First-principles data

Task: estimate the DFT-r2SCAN result for Sr10Mg5W4MoO30 in P-1.
Answer: mean Bader basin volume (Sr) 15.8 Å³, mean Bader basin volume (Mg) 4.4 Å³, mean Bader basin volume (W) 8.3 Å³, mean Bader basin volume (Mo) 8.2 Å³ and mean Bader basin volume (O) 13.2 Å³

Q: What does r²SCAN+rVV10 give for Sr2AgZrSe5 in Cmc21, No. 36?
A: The mean Bader basin volume (Ag) is 20.7 Å³, the mean Bader basin volume (Sr) is 19.0 Å³, the mean Bader basin volume (Zr) is 13.8 Å³ and the mean Bader basin volume (Se) is 31.5 Å³.